DFT results

Within LDA, zinc on the gallium site in GaLa4Sn3 in Pmm2 (1 out of 4) (remark: doubtful: it includes the strain energy of another functional's geometry) is found to have a substitution energy of 0.83 eV.